First-principles data

| Crystal | System | Method | TS bond length of the Ti–Cl bond that is cleaved [Å] | Lower bound on ν‡ (imaginary mode, absolute value) [cm⁻¹] |
|---|---|---|---|---|
| bare Co(0001) surface | reaction TiCl2* → TiCl* + Cl* (further dissociation; following TiCl4 → TiCl3* + Cl* and then TiCl3* → TiCl2* + Cl*; the grafted Ti is bonded to four Co of the surface), 0.84 nm² simulation cell | r2SCAN+rVV10 | 3.22 | 75 |